Computed values

crystal, symmetry, case, theory, result
Hf2IrGe2, P4/mbm, -, DFT-r2SCAN, mass per unit volume 13.56 g/cm^3; average nearest-neighbor distance ⟨dNN⟩ 2.575 Å; lattice parameter a 6.376 Å; c-axis length 4.186 Å; average distance from the Hf site to its 15 nearest neighbors 3.068 Å
La₃RuSi, "Pm3̄m, #221", -, DFT-r2SCAN, mass per unit volume 5.862 g/cm^3; average nearest-neighbor distance ⟨dNN⟩ 2.906 Å; lattice parameter a 5.368 Å; average distance from the Si site to its 12 nearest neighbors 3.795 Å
Gd₂HgPtAl₈Ge₄, "C2/m, #12", -, DFT-PBEsol, mass per unit volume 6.380 g/cm^3; average nearest-neighbor distance ⟨dNN⟩ 2.587 Å; lattice parameter a 20.70 Å; unit-cell edge length b 4.205 Å; c-axis length 7.329 Å; angle β between the conventional lattice vectors a and c 96.87 degrees
MnFeHfSn₂, "I4̄m2, #119", -, DFT-PBEsol, mass per unit volume 9.624 g/cm^3; average nearest-neighbor distance ⟨dNN⟩ 2.668 Å; lattice parameter a 3.833 Å; c-axis length 12.37 Å; average distance from the Sn site to its 5 nearest neighbors 2.609 Å
Co₂PdPtNi₅, "P1̄, #2", "ordered, space group P1̄, 0% unlike pairs", DFT-r2SCAN, mass per unit volume 11.20 g/cm^3; average nearest-neighbor distance ⟨dNN⟩ 2.471 Å; lattice parameter a 5.677 Å; unit-cell edge length b 6.740 Å; c-axis length 6.765 Å
KNaLiCu₃P₂, "R3m, #160", -, DFT-r2SCAN, mass per unit volume 3.599 g/cm^3; average nearest-neighbor distance ⟨dNN⟩ 2.559 Å; lattice parameter a 5.154 Å; c-axis length 19.35 Å; average distance from the Cu site to its 2 nearest neighbors 2.240 Å
AlW₃, "Immm, #71", -, DFT-r2SCAN, mass per unit volume 15.41 g/cm^3; average nearest-neighbor distance ⟨dNN⟩ 2.678 Å; lattice parameter a 3.199 Å; unit-cell edge length b 4.433 Å; c-axis length 8.793 Å; average distance from the Al site to its 14 nearest neighbors 2.909 Å
CaBi₂ZrO₆, "R3, #146", -, DFT-r2SCAN, mass per unit volume 7.096 g/cm^3; average nearest-neighbor distance ⟨dNN⟩ 2.168 Å; lattice parameter a 5.930 Å; c-axis length 14.88 Å; average distance from the Zr site to its 3 nearest neighbors 2.051 Å